Computed values

We ran r2SCAN+rVV10 on a single Y adatom on Ir(100) and found that its distance to the nearest Ir atom (at the easiest hop's saddle) is 2.58 Å, its height above the clean surface's outermost atom (at the easiest hop's saddle) is 2.16 Å, its Bader charge (at the easiest hop's saddle) is 1.61 e and its magnitude of its Hirshfeld spin moment (at the easiest hop's saddle) is 0.00 μB.